DFT results

NiAl (Pm-3m), Si-O pair (Si on Al's site and O off-centre on a vacant Ni site), CsCl type structure, 108-site supercell, 4.56 Å apart, on lattice sites 4.75 Å apart, sharing no host neighbours, O beside 4 Al and 1 Ni by RPBE on rescaled r²SCAN geometries (remark: not checked against measurements; may include binding to the vacancy beside O) => pair binding energy (positive when binding is favorable) 0.029 eV
α-quartz silica (P3_221), vacant O site paired with a Mg-for-Si substitution (Va_O–Mg_Si), total spin moment of 1 μB in the -1 charge state and 0 μB in the -2 charge state, with a metastable structure in the -2 charge state by DD-r²SCAN + one-dimensional multiphonon theory with HSE06 coupling (remark: the repulsion is overstated; depends on where the coupling is taken; such values missed their lab check badly, and real capture can be far faster) => direct nonradiative multiphonon electron capture cross section at T = 300 K, initial charge state -1 1.2e-20 cm²
4H-silicon carbide, Be-for-Si substitution paired with an As-for-Si substitution (Be_Si–As_Si), 4H polytype, charge -1, on the Si site with 4 C at 1.89 to 1.90 Å, atom: C with 2 Si at 1.86 Å, 1 As at 1.88 Å and 1 Be at 1.91 Å, 1.9 Å from the defect by PBEsol ΔSCF on r²SCAN geometries (remark: such values missed their lab check) => C 1s binding energy shift with respect to the corresponding site in the pristine bulk -0.49 eV, C 1s XPS chemical shift vs. the mean of all carbon sites in the defect-free crystal -0.47 eV
cubic AuAl2 (purple plague) (Fm-3m), free-standing [100] NW (diameter 0.83 nm), Al12Au6 per period, 18 atoms in total by RPBE on rescaled r²SCAN geometries (remark: this method missed its lab check on elements' work functions) => work function Φ 4.07 eV
(-111)-oriented HfF4 surface, reaction Hf(NMe2)2* + F* + HNMe2(g) → Hf(NMe2)3* + HF(g) at a top Hf atom (originally bonded to 6 F), 1.78 nm² slab cell by ωB97M-V//r²SCAN+rVV10 (remark: not checked against measurements; a state may be metastable) => ΔE_rxn for the ligand-uptake step 1.08 eV
SiH3CH3 adsorbed on Si-terminated CoSi2(111) precovered with 5.4 Co per nm², slab cell with a surface area of 1.12 nm² by rev-vdW-DF2 (remark: this method missed its lab check on clean surfaces; an adsorbed state may be short-lived; it may split as it lands) => adsorption energy E_ads (negative = bound) -1.82 eV
Rh(111) + 12.1 S/nm² (adsorbed on the bare surface), reaction H2S(g) → S(surface) + H2(g), 0.75 nm² slab cell by RPBE//r²SCAN+rVV10 (remark: r2SCAN+rVV10 missed its lab check; a rebuilt layer, which a real surface needn't reach; r2SCAN+rVV10's magnetism here may be an artefact) => mean energy change of the reaction on going from zero to this coverage -0.76 eV
indium gallium oxide (amorphous, 2 In per 1 Ga), O atom (neighbours In at 2.10 Å (which has 6 O), In at 2.19 Å (6 O), In at 2.34 Å (6 O), In at 2.38 Å (6 O)), quenched structure 7, no defects, broadening of 1 eV, energy axis shifted so the ZnO peak matches experiment by r²SCAN with half a core hole (remark: not checked against measurements; a learned potential made the glass) => O K-edge XAS peak cross-section (1st of 4 peaks) 1.31 Mb, cross section at the 2nd of 4 maxima in the O K-edge NEXAFS 0.93 Mb, photoabsorption cross-section σ at the 3rd of 4 O K-edge peaks 0.87 Mb, absolute height of the 4th of 4 oxygen K-edge XAS peaks 0.35 Mb
monoclinic HfO2 (P21/c), Ti on Hf's site next to interstitial Li, charge +1, atom: O with 1 Ti at 1.95 Å, 1 Li at 2.10 Å and 2 Hf at 2.15 to 2.21 Å, 2.0 Å from the defect by HSE06 ΔSCF on r²SCAN geometries (remark: such values missed their lab check) => O 1s binding energy shift with respect to the corresponding site in the pristine bulk 0.33 eV, O 1s XPS chemical shift vs. the mean of all oxygen sites in the defect-free crystal 0.07 eV
clean NiSi(010) (Pnma setting, b the shortest axis), surface Ni atom (bonded to 4 Si, and to Cl of the adsorbate; 0.2 Å above the adsorbate-free surface's top heavy atom; one of 2 alike) beside intact adsorbed GeCl4, adsorbate coverage of 0.89 per nm² by RPBE ΔSCF on r²SCAN+rVV10 geometries (remark: its lab check passed, but had no case like this; the thin slab distorts; the surface is metastable, as it has a lower form; partly dissociated, with a bond stretched by over 18%; its calibration, in a metal, may not carry over; at best metastable, as a reacted form is lower) => BE(Ni 2p3/2) relative to the Fermi edge with single-line experimental calibration 852.85 eV
cubic yttrium oxide (Ia-3), vacant Y site paired with a F-for-O substitution (Va_Y–F_O), charge -1, spin 1/2, on the Y site with 6 O at a mean 2.28 Å, about C1 symmetry, nucleus: O with 3 Y at 2.28 to 2.40 Å, with the most spin by r²SCAN on HSE06 geometries (remark: this charge is never the stable one; in a test radical the isotropic part was over 25% off the all-electron value) => a_iso(¹⁷O) -85.2 MHz, anisotropic ¹⁷O hyperfine coupling constant b (A∥ = a + 2b) -114 MHz
A-type lanthanum oxide, Cu-for-La substitution (Cu_La), charge -1, spin 1/2, about Cs symmetry, nucleus: O with 1 Cu at 2.05 Å and 3 La at 2.35 to 2.38 Å, 2.05 Å from the atom with the most spin by r²SCAN on HSE06 geometries => nuclear quadrupole coupling constant of ¹⁷O -3.43 MHz, site spin magnetisation (Voronoi-cell integration) 0.104 electrons
gaseous Si(OMe)2(dmp), name: (3-dimethylaminopropyl)dimethoxosilicon by ωB97M-V//ωB97X-D3(BJ) (remark: not checked against measurements) => adiabatic electron affinity (AEA) for forming the rearranged anion 1.17 eV
amorphous oxide with a metal composition of In:Ga:Zn = 3:1:1, Ga atom (bonded to 4 O at 1.81 to 1.91 Å), quenched structure 5, no defects by HSE06 on r²SCAN geometries (remark: such values missed their lab check; a learned potential made the glass) => gallium-71 quadrupolar coupling C_Q 19.8 MHz
amorphous In-Ga-Zn oxide (In:Ga:Zn = 5:1:6), In atom (bonded to 6 O; 2.81 Å from the defect) at interstitial H (charge +1; as a hydroxyl; nearest metals In at 2.6 Å, Zn at 2.7 Å, In at 2.8 Å, In at 2.8 Å and Ga at 2.9 Å) by r2SCAN meta-GGA (remark: not checked against measurements; a learned potential made the glass; without the cell's charged background, about 0.2 eV higher per unit of positive charge; with the core hole its sign may differ) => initial-state In 1s core-level binding energy shift relative to the In average in the defect-free film -0.16 eV, initial-state chemical shift of the In 1s XPS binding energy from the same atom's defect-free value -0.08 eV
amorphous Ga2O3, O atom (neighbours Ga at 1.89 Å (which has 4 O), Ga at 1.91 Å (4 O), Ga at 2.01 Å (5 O); 1.68 Å from the defect) at an O vacancy (charge +2; the missing O was bonded to 3 Ga; nearest metals Ga at 1.6 Å, Ga at 2.0 Å, Ga at 2.1 Å, Ga at 3.6 Å and Ga at 3.6 Å), 1 eV broadening, energy scale calibrated to ZnO's measured peak by r²SCAN with half a core hole (remark: such values missed their lab check; a learned potential made the glass; includes a lasting rearrangement of the glass) => X-ray absorption onset E_onset at the O K edge (0.25 Mb criterion) 532.50 eV, O K-edge XAS centroid (528–548 eV) 538.84 eV, O K-edge XANES peak energy (peak 1 of 3) 536.6 eV, position of the 2nd of 3 oxygen K-edge absorption peaks 540.9 eV, O K-edge absorption peak energy (3rd of 3 peaks) 546.9 eV